Computed values

Q: What does DFT-r2SCAN give for LaCoGe2 (space group Cmmm, no. 65)?
A: The volume per atom is 19.4 A^3/atom.

Task: estimate the DFT-r2SCAN result for YNi9In2 (space group P4/mbm, no. 127).
Answer: elastic shear modulus 69.0 GPa, Young modulus 181 GPa, Poisson coefficient 0.31, ρ 8.75 g/cm3, bulk modulus under hydrostatic loading 156 GPa and universal anisotropy 0.11

Q: What does DFT-r2SCAN give for V2FeB2 (space group Immm, no. 71) (remark: metallic, and in good metals electrons carry most of the heat)?
A: The Pugh ratio (K/G) is 1.35, the v_l is 9.04 km s⁻¹, the transverse sound velocity is 5.52 km s⁻¹, the average elastic wave velocity v_m is 6.10 km s⁻¹, the T_D is 860 K and the minimum lattice thermal conductivity is 2.5 W/mK.

Q: What does DFT-r2SCAN give for U6Mn (space group I4/mcm, no. 140)?
A: The U 6d projected DOS at the Fermi level (states/eV per U atom) is 0.33, the U 5f projected DOS at the Fermi level (states/eV per U atom) is 1.65 and the Mn 3d projected DOS at the Fermi level (states/eV per Mn atom) is 0.66.

Task: estimate the r2SCAN+rVV10 result for CsK2TaPo4 (space group I-42m, no. 121).
Answer: ΔH_f -0.69 eV atom⁻¹

Q: What does r2SCAN+U+rVV10 give for K3Na3VCl8 (space group R-3m, no. 166)?
A: The ΔH_f is -2.04 eV atom⁻¹.

Task: estimate the DFT-r2SCAN result for BaAg3 (space group Pnma, no. 62).
Answer: N(E_F) 0.34 per eV per atom

Task: estimate the DFT-r2SCAN result for Fe3Pt12Al (space group P4/mmm, no. 123).
Answer: average partial charge on iron by Bader partitioning 1.05 e, average partial charge on platinum by Bader partitioning -0.44 e and average partial charge on aluminum by Bader partitioning 2.18 e

Task: estimate the DFT-r2SCAN result for TlYMo2O8 (space group P-3m1, no. 164).
Answer: m_e* in the ab plane 1.2 m_0 and effective electron mass in the c direction 40 m_0

Task: estimate the r2SCAN+U+rVV10 result for MoSeCl3 (space group C2/c).
Answer: DOS effective mass m_d* of the conduction band 14 m_0, 300 K effective density of conduction-band states N_C 1.3e+21 cm⁻³, separation between the lowest conduction band and the next one of the same spin 0.00 eV, effective hole mass 9.5 m_0, effective hole mass for density of states calculations 7.5 m_0 and N_V (300 K) 5.2e+20 cm⁻³

Q: What does DFT-r2SCAN give for NbMn3Pd12 (space group P4/mmm)?
A: The shortest Mn–Pd bond length is 2.73 angstrom, the shortest Nb–Pd bond length is 2.75 angstrom and the smallest palladium–palladium separation d_min is 2.75 angstrom.

Q: What does DFT-r2SCAN give for Ti5ZnAl3 (space group P63/mcm)?
A: The logarithmic volume derivative of the magnetic moment is 3.25 and the bulk modulus under hydrostatic loading is 117 GPa.

Q: What does r2SCAN+rVV10 give for CsLi2Cd2Cl7 (space group I4/mmm)?
A: The m_e* in the ab plane is 0.37 m_0 and the effective electron mass in the c direction is 2.0 m_0.

Q: What does DFT-r2SCAN give for Zr3CBiN (space group P-3m1, no. 164)?
A: The ε_1 at 633 nm is -11 and the imaginary dielectric function ε_2(633 nm) is 19.

Q: What does DFT-HSE06 give for Hf2N2Te (space group P-3m1, no. 164)?
A: The theoretical band gap is 0.00 eV.

Task: estimate the DFT-HSE06 result for CeMgTeO6 (space group P-31c, no. 163).
Answer: theoretical minimum direct energy gap 3.41 eV, theoretical band gap with SOC 3.26 eV and theoretical minimum direct band gap with spin-orbit coupling 3.31 eV